trigonal MgSe₂Zn (P3m1) | GW (G0W0@PBE) | computed smallest direct gap: 2.657 eV
TlGaPAs (R3m) | PET-OMAD-S (machine-learned potential) | volume: 24.9 Å³ per atom
ReS₄V, 2D slab | PBE | ionization potential: 5.64 eV
TaNbP2 (P-6m2), +1.5% biaxial strain in the (0001) plane | PBEsol+SOC (remark: doubtful) | density of states within about 0.2 eV of the Fermi level: 0.204 states/eV per atom
ideal β-cristobalite GeO2 (Fd-3m) | HSEsol | computed smallest direct gap: 4.938 eV [measured: GeO2 (rutile, P42/mnm): band gap = 4.68 eV]
CdI₂, 2D slab, +2% biaxial strain in its plane | PBE | mean electron effective mass: 0.52 electron masses
WSTe (P-6m2) | optB86b-vdW (remark: doubtful: the gap is so narrow that the bands may be crossed or inverted) | computed band gap: 0.03 eV
monoclinic H₂TiZr (Pm), -1.5% biaxial strain in the (001) plane | PBE | volume: 11.4 Å³ per atom
hexagonal GeNi₂ (P6₃/mmc) | PBE | lattice constant a: 4.030 Å | lattice constant c: 5.100 Å | density: 8.799 g/cm³ | mean distance to the nearest neighbour: 2.401 Å [measured: a = 3.96 Å (NiAs type)]
Zr7NbN8 (C2/m) | PBEsol | density: 7.536 g/cm³ | mean distance to the nearest neighbour: 2.253 Å | lattice constant a: 10.13 Å | lattice constant b: 4.532 Å | lattice constant c: 9.061 Å | β of the conventional cell: 116.6 °
monoclinic C₃Si₅ (Cm), -1.6% biaxial strain in the (001) plane | PBE | density of states within about 0.2 eV of the Fermi level: 0.115 states/eV per atom
fcc Fe (Fm-3m) | PBEsol (remark: not the ground state; doubtful) | bulk modulus: 321 GPa [measured: bulk modulus = 127 GPa (fcc, zero-pressure term of linear pressure fit, synchrotron X-ray diffraction)]
orthorhombic H₂Sr | PBE0@PBE | computed smallest direct gap: 5.673 eV
CsSb2Se6 (Fd-3m), at 4.5 GPa | r²SCAN | density of states within about 0.4 eV of the Fermi level: 0.409 states/eV per atom
tetragonal BaO₆PbTi₂ (P4/mmm), -1.5% biaxial strain in the (001) plane | PBEsol | energy relative to the unstrained cell: 6.538 meV/atom | mean in-plane stress, positive in tension: -5.685 GPa
Ag3Bi2SbO6 (P-3m1) | r²SCAN | density: 8.773 g/cm³ | mean distance to the nearest neighbour: 2.432 Å | lattice constant a: 3.548 Å | lattice constant c: 16.66 Å | mean distance from the O site to its 6 nearest neighbours: 2.478 Å
orthorhombic K₂NiO₆Si₂ (Fdd2) | PBE+U | net magnetic moment: 0.18 μB per atom
B1 CZr, +1.6% biaxial strain in the (110) plane | PW91 | density of states within about 0.2 eV of the Fermi level: 0.155 states/eV per atom | mean Fermi velocity: 5.442 10⁵ m/s
PtTl4 (Im-3m), at 2 GPa | r²SCAN | volume: 27.9 Å³ per atom
orthorhombic O₄TiW (Pnc2), -1.6% uniaxial strain along [100] | PBEsol | volume: 10.6 Å³ per atom
ScLuO3 (P-3m1) | SevenNet-0 (machine-learned potential) | elastic constant C11: 269.0 GPa | elastic constant C12: 171.1 GPa | elastic constant C13: 124.2 GPa | elastic constant C33: 190.3 GPa | elastic constant C44: 87.01 GPa
SnGeO4 (Pnc2) | HSE06@PBE | computed band gap: 3.10 eV
InAlCO (P63mc) | PBE | mean electron effective mass: 0.19 electron masses
NaLiTaNbSe6 (R3) | PBEsol | formation energy: -0.71 eV per atom
monoclinic NbTa₅ (P2/m), +0.5% biaxial strain in the (001) plane | PBE | density of states within about 0.2 eV of the Fermi level: 1.330 states/eV per atom
α-Mg₃Sb₂, -2.25% biaxial strain in the (0001) plane | PBEsol (remark: without LO-TO splitting) | highest zone-center phonon frequency: 257 cm⁻¹
4H-CGe, +2% biaxial strain in the (0001) plane, other dimensions held | SCAN | hole mass (harmonic mean over directions): 0.361 m_e | energy relative to the unstrained cell: 13.93 meV/atom | mean in-plane stress, positive in tension: 9.576 GPa
monoclinic Cl₆GeK₂Sn (Pm) | r²SCAN | shortest distance from Cl to its first shell of neighbours: 2.323 Å | longest distance from Cl to its first shell of neighbours: 2.562 Å
orthorhombic NiPtW₂ (Pmmm) | r²SCAN | density of states within about 0.2 eV of the Fermi level: 0.743 states/eV per atom | mean Fermi velocity: 3.769 10⁵ m/s | shear modulus (Hill average): 96.26 GPa | Young's modulus (Hill average): 260.5 GPa | Poisson's ratio (Hill average): 0.353 | longitudinal speed of sound in a polycrystal: 4.848 km/s
8H-ZnS (P63mc), +3% uniaxial strain along [0001] | LDA | energy relative to the unstrained cell: 6.530 meV/atom | uniaxial stress, positive in tension: 3.740 GPa
trigonal Se₄SnTi (P3̄m1), +0.5% biaxial strain in the (0001) plane | PBE+D3(BJ) | volume: 23.2 Å³ per atom
cubic ILi (Fm3̄m), at 4 GPa | PBEsol | static dielectric constant: 9.5 [measured: ILi (Fm-3m) at ambient pressure: static permittivity = 16.85]